Task: estimate the HSE result for a neutral Va_In center (site 4 of 4) in In7NP6 in Imm2 (28-atom host supercell, chemical potentials taken from the elemental phases) (remark: doubtful: it includes the strain energy of another functional's geometry).
Answer: energy of formation 4.33 eV

Q: What does HSE give for a neutral Sc_i center in Sc2Ga2GeO8 in C2/m (26-atom host supercell, chemical potentials taken from the elemental phases) (remark: doubtful: it includes the strain energy of another functional's geometry)?
A: The energy of formation is -0.97 eV.

Q: What does r²SCAN give for a neutral Va_Pd center (site 3 of 3) in Ca2Pd3AuSi4 in P-4m2 (40-atom host supercell, chemical potentials taken from the elemental phases)?
A: The energy of formation is 1.73 eV.

Task: estimate the rev-vdW-DF2 result for a neutral Va_Y center (next to 10 Al, 2 Au, 3 Pd and 2 Y) in Y2PdAuAl4 in Amm2 (32-atom host supercell, chemical potentials taken from the elemental phases) (remark: doubtful: it includes the strain energy of another functional's geometry).
Answer: energy of formation 3.17 eV